Simulation summary

monoclinic zirconia [P2_1/c], substitutional antimony impurity at the zirconium site (SbZr), net spin 1 μB at charge 0 and 0 μB at charge -1; HISS (remark: one charge is never the lowest (negative U); the host also self-traps holes; such values missed their lab check); classical (Franck-Condon) emission energy for radiative hole capture at charge -1 2.10 eV; vertical optical transition energy for hole ionization at q = 0 4.71 eV
beta-silicon nitride [P6_3/m], oxygen–hafnium defect pair (O_i–Hf_Si), net spin 0 μB at charge 0 and 1 μB at charge -1; r2SCAN (remark: a lower electronic state was found; one charge is never the lowest (negative U); such energies were too low in their lab check); photon energy of vertical emission on electron capture at charge 0, if radiative 0.09 eV; vertical optical transition energy for hole ionization at q = 0 4.90 eV
m-hafnium oxide, tantalum–nitrogen defect pair (TaHf–NO), on the O site with 3 Hf neighbours at a mean 2.08 Å, net spin 1 μB at charge +3 and 0 μB at charge +2, in a metastable form at charge +2; HSE06 (remark: one charge is never the lowest (negative U); the pair isn't bound at some charges; the host also self-traps holes; such energies were too low in their lab check); classical (Franck-Condon) emission energy for radiative hole capture at charge +2 0.47 eV; vertical optical transition energy for hole ionization at q = +3 3.07 eV
beta-Ga2O3 [C2/m], Ti on Ga's site next to a vacancy of O, on the Ga site with 6 O neighbours at a mean 2.00 Å and the O site with 4 Ga neighbours at a mean 2.01 Å, net spin 0 μB at charge +3 and 1 μB at charge +2; r2SCAN (remark: one charge is never the lowest (negative U); the pair isn't bound at some charges; the host also self-traps holes; such energies were too low in their lab check); classical (Franck-Condon) emission energy for radiative hole capture at charge +2 1.35 eV
ordered Hf0.5Zr0.5O2 [Pc], substitutional iron impurity at the hafnium site (FeHf), net spin 6 μB at charge 0 and 5 μB at charge -1; HSE06 (remark: the same atoms are lower as another defect; the spin is unsure; such energies were too low in their lab check); photon energy of vertical emission on electron capture at charge 0, if radiative 3.45 eV
alpha-quartz germanium dioxide [P3_121], substitutional aluminum impurity at the germanium site (AlGe), net spin 2 μB at charge +1 and 1 μB at charge 0, in a metastable form at charge 0; HISS (remark: such values missed their lab check); photon energy of vertical emission on electron capture at charge +1, if radiative 3.99 eV; vertical optical transition energy for hole ionization at q = +1 2.92 eV
diamond cubic silicon, antimony–antimony defect pair (SbSi–SbSi), net spin 0 μB at charge +2 and 1 μB at charge +1; DD-r2SCAN (remark: the pair isn't bound at some charges; depends on the cell's size; such values missed their lab check); photon energy of vertical emission on electron capture at charge +2, if radiative 0.28 eV; vertical optical transition energy for electron ionization at q = +1 0.31 eV; classical (Franck-Condon) emission energy for radiative hole capture at charge +1 0.84 eV; vertical optical transition energy for hole ionization at q = +2 0.87 eV
4H-silicon carbide, carbon–phosphorus defect pair (C_i–P_C), on the quasi-cubic site of C, net spin 1 μB at charge +2 and 0 μB at charge +1, in a metastable form at charge +1; r2SCAN (remark: the pair isn't bound at some charges; such energies were too low in their lab check); photon energy of vertical emission on electron capture at charge +2, if radiative 1.28 eV; vertical optical transition energy for electron ionization at q = +1 2.33 eV; classical (Franck-Condon) emission energy for radiative hole capture at charge +1 0.28 eV; vertical optical transition energy for hole ionization at q = +2 1.32 eV
α-quartz silica [P3_221], zirconium–gallium defect pair (ZrSi–GaSi), net spin 2 μB at charge +1 and 1 μB at charge 0, in a metastable form at charge 0; r2SCAN (remark: it has rearranged away from the named sites; the same atoms are lower as another defect; one charge would lose its carrier to a band; such energies were too low in their lab check); photon energy of vertical emission on electron capture at charge +1, if radiative 4.31 eV; vertical optical transition energy for hole ionization at q = +1 2.30 eV
alpha-germanium, nitrogen–carbon defect pair (NGe–CGe), net spin 0 μB at charge -1 and 1 μB at charge -2, in a metastable form at charge -1; r2SCAN (remark: it has rearranged away from the named sites; one charge is never the lowest (negative U); depends on the cell's size; such energies were too low in their lab check); photon energy of vertical emission on electron capture at charge -1, if radiative 0.15 eV; vertical optical transition energy for electron ionization at q = -2 0.20 eV; classical (Franck-Condon) emission energy for radiative hole capture at charge -2 0.24 eV; vertical optical transition energy for hole ionization at q = -1 0.30 eV
zincblende gallium arsenide [F-43m], tungsten in an interstitial position (W_i), net spin 3 μB at charge +3 and 2 μB at charge +2; HISS (remark: such values missed their lab check); photon energy of vertical emission on electron capture at charge +3, if radiative 1.39 eV; vertical optical transition energy for hole ionization at q = +3 0.33 eV
alpha-Al2O3 [R-3c], N on O's site next to a vacancy of O, net spin 0 μB at charge +3 and 1 μB at charge +2, in a metastable form at charge +3; HISS (remark: a lower electronic state was found; such values missed their lab check); photon energy of vertical emission on electron capture at charge +3, if radiative 3.31 eV; vertical optical transition energy for hole ionization at q = +3 6.14 eV
zincite (zinc oxide), substitutional carbon impurity at the oxygen site (CO), net spin 3 μB at charge +1 and 2 μB at charge 0; HSE06 (remark: one charge is never the lowest (negative U); such energies were too low in their lab check); photon energy of vertical emission on electron capture at charge +1, if radiative 0.41 eV; vertical optical transition energy for electron ionization at q = 0 1.99 eV; classical (Franck-Condon) emission energy for radiative hole capture at charge 0 0.55 eV; vertical optical transition energy for hole ionization at q = +1 2.14 eV
bixbyite indium oxide [Ia-3], substitutional tellurium impurity at the oxygen site (TeO), net spin 0 μB at charge +2 and 1 μB at charge +1; HSE06 (remark: one charge is never the lowest (negative U); the host also self-traps holes; such energies were too low in their lab check); classical (Franck-Condon) emission energy for radiative hole capture at charge +1 1.10 eV
zincblende boron arsenide, substitutional nickel impurity at the boron site (NiB), net spin 3 μB at charge 0 and 2 μB at charge -1; DD-r2SCAN (remark: such values missed their lab check); photon energy of vertical emission on electron capture at charge 0, if radiative 1.07 eV; vertical optical transition energy for electron ionization at q = -1 1.39 eV; classical (Franck-Condon) emission energy for radiative hole capture at charge -1 0.49 eV; vertical optical transition energy for hole ionization at q = 0 0.81 eV
zirconium silicate [I4_1/amd], missing silicon atom (VSi), net spin 1 μB at charge -1 and 0 μB at charge -2, in a metastable form at charge -1; DD-r2SCAN (remark: one charge is never the lowest (negative U); such values missed their lab check); photon energy of vertical emission on electron capture at charge -1, if radiative 2.20 eV; vertical optical transition energy for electron ionization at q = -2 5.91 eV; classical (Franck-Condon) emission energy for radiative hole capture at charge -2 1.77 eV; vertical optical transition energy for hole ionization at q = -1 5.48 eV
periclase (magnesium oxide), substitutional palladium impurity at the magnesium site (PdMg), net spin 1 μB at charge +1 and 2 μB at charge 0; r2SCAN (remark: such energies were too low in their lab check); photon energy of vertical emission on electron capture at charge +1, if radiative 2.66 eV; vertical optical transition energy for electron ionization at q = 0 5.31 eV; classical (Franck-Condon) emission energy for radiative hole capture at charge 0 0.39 eV; vertical optical transition energy for hole ionization at q = +1 3.03 eV
hexagonal lanthanum oxide, substitutional titanium impurity at the lanthanum site (TiLa), net spin 1 μB at charge 0 and 0 μB at charge -1, in a metastable form at charge 0; HISS (remark: the spin is unsure; a lower electronic state was found; the host also self-traps holes; such values missed their lab check); classical (Franck-Condon) emission energy for radiative hole capture at charge -1 4.03 eV
carbon [Fd-3m], substitutional cobalt (CoC), net spin 0 μB at charge +1 and 1 μB at charge 0; HISS (remark: such values missed their lab check); photon energy of vertical emission on electron capture at charge +1, if radiative 3.70 eV; vertical optical transition energy for electron ionization at q = 0 4.26 eV; classical (Franck-Condon) emission energy for radiative hole capture at charge 0 1.76 eV; vertical optical transition energy for hole ionization at q = +1 2.32 eV
wurtzite gallium nitride [P6_3mc], boron–arsenic defect pair (BGa–AsN), net spin 0 μB at charge +2 and 1 μB at charge +1; DD-r2SCAN (remark: such values missed their lab check); photon energy of vertical emission on electron capture at charge +2, if radiative 1.02 eV; vertical optical transition energy for hole ionization at q = +2 2.68 eV
bixbyite yttrium oxide, substitutional copper impurity at the yttrium site (CuY), on the Y site with 6 O neighbours at a mean 2.28 Å, net spin 2 μB at charge 0 and 1 μB at charge -1, in a metastable form at charge -1; r2SCAN (remark: the host also self-traps holes; such energies were too low in their lab check); classical (Franck-Condon) emission energy for radiative hole capture at charge -1 0.44 eV; vertical optical transition energy for hole ionization at q = 0 2.58 eV